First-principles data

1. intermetallic MgY$_3$Al$_2$ (P4/mmm): DFT-r2SCAN calculated band gap E$_g$ 0.00 eV
2. ordered Hf$_{0.75}$Zr$_{0.25}$P (P3m1): PET-OMAD-S (machine-learned potential) G$_{VRH}$ 75.55 GPa, polycrystalline Young's modulus (Hill) 193.3 GPa, stiffness matrix element C11 201.6 GPa, stiffness matrix element C12 102.6 GPa, stiffness matrix element C13 118.9 GPa, stiffness matrix element C33 239.8 GPa
3. CuAl2-type FeGe$_2$, +1% uniaxial strain along [100]: MACE-MPA-0 (machine-learned potential) ΔE vs. the undeformed cell 0.735 meV per atom, applied uniaxial stress (σ > 0 for tension) 1.605 GPa
4. ordered Ga$_{0.8}$Al$_{0.2}$As$_{0.2}$P$_{0.8}$ (Imm2): SCAN+rVV10 direction-averaged hole mass m$_h$ (harmonic mean) 0.240 m_0
5. YbZn$_2$P$_2$ (ytterbium zinc phosphide) (P$\bar{3}$m1): DFT-HSE06 (remark: doubtful) calculated minimum vertical band gap 1.523 eV
6. intermetallic Ti$_2$Nb$_3$Ni$_5$ (P4/mmm): DFT-r2SCAN formation enthalpy -0.21 eV per atom
7. Ru$_{12}$Al$_2$Ge (ruthenium aluminum germanide) (I4/m): DFT-r2SCAN formation enthalpy -0.04 eV per atom
8. intermetallic TiPd$_2$Co (P4/mmm), on the lattice of HfPd2Co: DFT-PBEsol magnetization M 0.19 Bohr magnetons per atom
9. Ru3Ga2B2 (Cmmm), +2.4% uniaxial strain along [001]: DFT-HSE06 DOS near E$_F$ (about ±0.2 eV) 0.288 states/eV per atom, ΔE vs. the undeformed cell 6.707 meV per atom, applied uniaxial stress (σ > 0 for tension) 7.977 GPa
10. AmOCl (P4/nmm), +2.25% uniaxial strain along [110]: DFT-PBEsol (remark: doubtful) DOS near E$_F$ (about ±0.2 eV) 1.559 states/eV per atom, spin polarisation of the electronic states near the Fermi level 100 %
11. C$_6$H$_{10}$Cl$_4$N$_4$Sn (P$\bar{1}$), at 1 GPa: r²SCAN+D3(BJ)-ATM calculated band gap E$_g$ 1.74 eV
12. intermetallic WCu$_3$Al$_2$ (P6$_3$/mmc): DFT-PBEsol bulk modulus B$_0$ 167 GPa
13. PbAs$_2$O$_6$ (P$\bar{3}$1m), at 7.5 GPa: HSE06@PBE calculated band gap E$_g$ 3.32 eV
14. Ti$_4$MnSe$_8$ (titanium manganese selenide) (R$\bar{3}$m): DFT-PBEsol formation enthalpy -1.04 eV per atom
15. GaAlSTeSe (P1): DFT-r2SCAN volume per atom 26.9 Å³/atom
16. Sn$_2$GeSe$_6$, nanosheet, +1% biaxial strain in its plane: PBEsol+D3(BJ) EA 5.45 eV